{"formula": "tetragonal ZnO(1 1 0) surface", "sg": "I4cm, No. 108", "case": "9.0 Å film", "xc": "DFT (PBEsol)", "E_vac − E_CBM [eV]": 4.64, "experiment": "ZnO (P63mc): electron affinity = 4.3 eV (n-type)"}
{"formula": "tetragonal Hg2SSe(1 1 0) surface", "sg": "I-42d, No. 122", "case": "10.6 Å film", "xc": "PBEsol+D3(BJ)", "E_vac − E_CBM [eV]": 5.00}
{"formula": "cubic Cs2RbAsF6(1 1 0) surface", "sg": "Fm-3m, No. 225", "case": "10.0 Å film", "xc": "HSE06 hybrid DFT", "E_vac − E_CBM [eV]": 1.37}
{"formula": "Cs4KAu5", "sg": "P4/mmm", "case": "(110) surface, 5.9 Å film", "xc": "WC", "E_vac − E_CBM [eV]": 1.39}
{"formula": "orthorhombic Sc2S2BrI", "sg": "Pmm2, No. 25", "case": "2D slab, 1 layer", "xc": "r2SCAN+D3(BJ)", "remark": "doubtful", "E_vac − E_CBM [eV]": 4.33}
{"formula": "NaAlSe2", "sg": "C2/m", "case": "(001) surface, 5.6 Å film", "xc": "HISS", "E_vac − E_CBM [eV]": 3.44}
{"formula": "tetragonal Au2BrI", "sg": "P42cm, No. 101", "case": "2D slab, 4 layers", "xc": "rVV10", "remark": "doubtful", "E_vac − E_CBM [eV]": 3.37}
{"formula": "ScTe4", "case": "(100) film, about 13 Å thick, with Se for the outermost Te", "xc": "r2SCAN meta-GGA", "E_vac − E_CBM [eV]": 5.31}
{"formula": "tetragonal BaHgAsF(1 0 0) surface", "sg": "P4/nmm, No. 129", "case": "4.4 Å film", "xc": "r2SCAN meta-GGA", "E_vac − E_CBM [eV]": 3.08}
{"formula": "monoclinic Y2Cu2O5(0 1 0) surface", "sg": "C2/m, No. 12", "case": "5.8 Å film", "xc": "HSE06 hybrid DFT", "remark": "doubtful: this k-mesh is coarse for a metal", "E_vac − E_CBM [eV]": 3.99}
{"formula": "monoclinic ScBiS2(0 1 0) surface", "sg": "C2/c, No. 15", "case": "5.5 Å film", "xc": "AM05", "E_vac − E_CBM [eV]": 4.07}
{"formula": "monoclinic BaN6(0 1 0) surface", "sg": "P21/m, No. 11", "case": "10.8 Å film", "xc": "DFT (PBEsol)", "E_vac − E_CBM [eV]": 1.50}
{"formula": "tetragonal TlCuS", "sg": "P4/nmm, No. 129", "case": "2D slab, 1 layer", "xc": "r2SCAN+rVV10", "E_vac − E_CBM [eV]": 2.46}
{"formula": "monoclinic MgPb4Se5(1 1 0) surface", "sg": "C2/m, No. 12", "case": "12.0 Å film", "xc": "r2SCAN meta-GGA", "E_vac − E_CBM [eV]": 3.35}
{"formula": "monoclinic InHBr(0 0 1) surface", "sg": "C2/m, No. 12", "case": "13.4 Å film", "xc": "DFT (PBEsol)", "E_vac − E_CBM [eV]": 2.96}
{"formula": "orthorhombic IrF4(1 0 0) surface", "sg": "Fdd2, No. 43", "case": "14.0 Å film", "xc": "HISS", "E_vac − E_CBM [eV]": 6.43}
{"formula": "Ge2Si3", "sg": "C2/c", "case": "(110) surface, 9.3 Å film, hydrogen-capped", "xc": "HSE06 hybrid DFT", "E_vac − E_CBM [eV]": 3.15}
{"formula": "tetragonal Ga2SnTe(1 1 0) surface", "sg": "I-42d, No. 122", "case": "10.9 Å film", "xc": "HLE16", "E_vac − E_CBM [eV]": 4.52}
{"formula": "monoclinic Sn2O3", "sg": "C2/m, No. 12", "case": "2D slab, 1 layer", "xc": "r2SCAN+D3(BJ)-ATM", "E_vac − E_CBM [eV]": 3.20}
{"formula": "rhombohedral YBr3", "sg": "R-3, No. 148", "case": "2D slab, 4 layers", "xc": "MS-B86bl", "E_vac − E_CBM [eV]": 3.10}
{"formula": "InSb3S6", "sg": "Cmc21", "case": "sheet, 2 layers", "xc": "r2SCAN+D3(BJ)", "E_vac − E_CBM [eV]": 4.38}
{"formula": "rhombohedral HfS2", "sg": "R-3m, No. 166", "case": "2D slab, 3 layers", "xc": "r2SCAN+rVV10", "E_vac − E_CBM [eV]": 5.24}
{"formula": "orthorhombic AgInS2(1 0 0) surface", "case": "14.0 Å film", "xc": "HSE06 hybrid DFT", "E_vac − E_CBM [eV]": 4.58}
{"formula": "tetragonal TlAlPo2(1 0 1) surface", "sg": "I4/mcm, No. 140", "case": "10.7 Å film", "xc": "mTASK", "E_vac − E_CBM [eV]": 2.86}